Computed values

[r²SCAN+rVV10] trigonal Mo2ReS6 (P3m1, #156): DOS within ~0.2 eV of EF = 0.264 states/eV per atom, spin polarisation near the Fermi level = 68.29 %, largest atomic spin magnetic moment = 0.809 μB
[GGA-PBE] trigonal PtSiCSn (P3m1, #156), at 9 GPa: DOS within ~0.2 eV of EF = 0.300 states/eV per atom
[DFT-LDA] tetragonal MnCo2Ni (P4/mmm, #123): DOS within ~0.2 eV of EF = 1.520 states/eV per atom, mean carrier speed at the Fermi energy = 2.261 10⁵ m/s, spin polarisation near the Fermi level = 45.08 %, largest atomic spin magnetic moment = 1.904 μB
[GGA-PBEsol] Na2Mg2CS (Pmm2): DOS within ~0.2 eV of EF = 0.072 states/eV per atom